First-principles data

r2SCAN+U gives BaV<sub>2</sub>SbO<sub>8</sub> (#147) a Bader volume averaged over Ba sites of 24.8 Å^3, a Bader volume averaged over V sites of 7.9 Å^3, a Bader volume averaged over Sb sites of 10.1 Å^3 and a Bader volume averaged over O sites of 16.8 Å^3. DFT (r2SCAN) gives BaSr<sub>3</sub>In<sub>3</sub> (#166) a Bader volume averaged over Ba sites of 33.6 Å^3, a Bader volume averaged over Sr sites of 25.2 Å^3 and a Bader volume averaged over In sites of 55.5 Å^3. DFT (r2SCAN) predicts that V<sub>2</sub>Ni<sub>9</sub>Al (#123) has a Bader volume averaged over V sites of 9.0 Å^3, a Bader volume averaged over Ni sites of 12.0 Å^3 and a Bader volume averaged over Al sites of 5.2 Å^3. r2SCAN+rVV10 predicts that (AsCl<sub>4</sub>)(AsF<sub>6</sub>) (#85) has a Bader volume averaged over As sites of 7.9 Å^3, a Bader volume averaged over Cl sites of 28.9 Å^3 and a Bader volume averaged over F sites of 14.9 Å^3. r2SCAN+U predicts that Mn2FeSnO6 (P1) has a Bader volume averaged over Mn sites of 8.9 Å^3, a Bader volume averaged over Fe sites of 8.0 Å^3, a Bader volume averaged over Sn sites of 10.2 Å^3 and a Bader volume averaged over O sites of 12.4 Å^3. r2SCAN+U+rVV10 predicts that FeAmI<sub>6</sub> (#12) has a Bader volume averaged over Fe sites of 13.0 Å^3, a Bader volume averaged over Am sites of 20.8 Å^3 and a Bader volume averaged over I sites of 46.1 Å^3. DFT (r2SCAN) predicts that Y3Ni2Rh2Si4 (Immm) has a Bader volume averaged over Y sites of 14.9 Å^3, a Bader volume averaged over Ni sites of 18.5 Å^3, a Bader volume averaged over Rh sites of 18.9 Å^3 and a Bader volume averaged over Si sites of 17.4 Å^3. r2SCAN+rVV10 gives TaF<sub>5</sub> (#62) a Bader volume averaged over Ta sites of 9.0 Å^3 and a Bader volume averaged over F sites of 16.0 Å^3. r2SCAN+rVV10 predicts that ordered Ba<sub>0.5</sub>Sr<sub>1.5</sub>Ni (#12) has a Bader volume averaged over Ba sites of 43.0 Å^3, a Bader volume averaged over Sr sites of 40.7 Å^3 and a Bader volume averaged over Ni sites of 32.0 Å^3. DFT (r2SCAN) gives SrHfTeO<sub>6</sub> (#163) a Bader volume averaged over Sr sites of 17.9 Å^3, a Bader volume averaged over Hf sites of 10.2 Å^3, a Bader volume averaged over Te sites of 8.5 Å^3 and a Bader volume averaged over O sites of 16.0 Å^3. DFT (r2SCAN) gives Ti<sub>4</sub>CoGa (#124) a Bader volume averaged over Ti sites of 13.5 Å^3, a Bader volume averaged over Co sites of 19.2 Å^3 and a Bader volume averaged over Ga sites of 21.3 Å^3. DFT (r2SCAN) gives ScNi<sub>2</sub>RuB (#123) a Bader volume averaged over Sc sites of 10.0 Å^3, a Bader volume averaged over Ni sites of 13.1 Å^3, a Bader volume averaged over Ru sites of 17.7 Å^3 and a Bader volume averaged over B sites of 7.2 Å^3.